Calculated properties

When K4SeSO6 [P3m1] is calculated with HSE06 hybrid DFT (remark: doubtful: it includes the strain energy of another functional's geometry), the enthalpy of mixing ΔH_mix from the P-3m1 end members K2SO3 and K2SeO3 is 1.615 meV atom⁻¹.